Calculated properties

r2SCAN meta-GGA predicts that V(N)× in ditantalum nitride [P-31m] (2d (1/3, 2/3, z) with z = 0.5, N-rich chemical potentials) has a ΔEf of 3.4 eV. r2SCAN meta-GGA gives v(Rh)× in V2RhC [P63/mmc] (Rh-rich regime) a ΔEf of 3.2 eV. r²SCAN+rVV10 gives V(S)× in Sb8Se3S9 [P-1] (S-rich chemical potentials, position 2i, (x, y, z) = (0.48, 0.81, 0.21)) a ΔEf of 1.6 eV. r²SCAN+U predicts that V(Ba)× in barium nickel fluoride [Cmc21] (Ba-rich regime) has a ΔEf of 12.4 eV. r2SCAN meta-GGA predicts that a neutral P vacancy in WCoP [Pnma] (P-rich) has a ΔEf of 2.6 eV. r2SCAN meta-GGA gives V(Ag)× in YAgSn [P63mc] (Ag-rich regime) a ΔEf of 0.8 eV. r2SCAN meta-GGA predicts that V(Ti)× in α-bismuth tetratitanate (8f site at (0.05, 0.25, 0.64), Ti-rich conditions) has a ΔEf of 12.5 eV. r2SCAN meta-GGA gives V(Mg)× in Sc4MgO [C2/c] (Mg-rich regime) a ΔEf of 1.9 eV. r2SCAN meta-GGA predicts that V(Se)× in bismuth oxyselenide [I4/mmm] (Se-rich regime) has a ΔEf of 1.8 eV. r2SCAN meta-GGA predicts that V(Ca)× in CaPtSi [P21/c] (Ca-rich regime) has a ΔEf of 2.9 eV. r2SCAN meta-GGA gives V(Te)× in strontium tellurite [P21/c] (Te-rich regime) a ΔEf of 5.8 eV. r2SCAN meta-GGA gives V(Au)× in AuAl [P21/m] (2e site (0.19, 0.25, 0.51), under Au-rich conditions) a ΔEf of 1.4 eV. r²SCAN+rVV10 gives a neutral Pb vacancy in PbSnTe2 [R3m] (Pb-rich) a ΔEf of 0.7 eV. r²SCAN+rVV10 gives V(Bi)× in bismuthinite (bismuth sulfide) [Pnma] (Bi-rich chemical potential, lattice site 4c, frac. coords. [0.01, 0.25, 0.17]) a ΔEf of 3.0 eV. r2SCAN meta-GGA gives V(Tl)× in Li2Tl [Cmcm] (Tl-rich regime) a ΔEf of 1.2 eV. r2SCAN meta-GGA gives V(P)× in indium phosphate [Pnma] (P-rich regime) a ΔEf of 12.9 eV. r2SCAN meta-GGA gives V(Ba)× in BaIr2O6 [P-31m] (Ba-rich regime) a ΔEf of 8.3 eV. r²SCAN+U gives V(O)× in TaMo2O8 [Cm] (Wyckoff 2a, (x, y, z) = (0.67, 0, 0.46), O-rich chemical potentials) a ΔEf of 3.4 eV. r2SCAN meta-GGA gives V(Ge)× in HoTiGe [P4/nmm] (Ge-rich regime) a ΔEf of 3.8 eV. r2SCAN meta-GGA gives a neutral In vacancy in luzonite-type InGa3P4 [P-43m] (In-rich) a ΔEf of 4.4 eV. r2SCAN meta-GGA gives V(S)× in AgCrTiS4 [I212121] (Wyckoff position 8d at (0.0, 0.48, 0.51), in the S-rich limit) a ΔEf of 2.1 eV. r²SCAN+U predicts that v(Cr)× in CrVMoO7 [P-1] (Cr-rich regime) has a ΔEf of 9.3 eV. r2SCAN meta-GGA predicts that V(Ni)× in BaNiS2 [P4/nmm] (Ni-rich regime) has a ΔEf of 1.0 eV. r2SCAN meta-GGA predicts that v(Sr)× in strontium metavanadate [Pnma] (Sr-rich regime) has a ΔEf of 10.7 eV.